Formula	Space group	Case	Method	Remark	Result
triuranium silicide	I4/mcm, tetragonal	+3.6% biaxial strain in the (100) plane	GAM	-	density of states N(E) averaged over approximately E_F ± 0.2 eV 2.755 states/eV per atom
MnPt3Ni4	P4/mmm, tetragonal	-1% biaxial strain in the (001) plane	HSE	not the ground state	net spin moment 1.10 μ_B/atom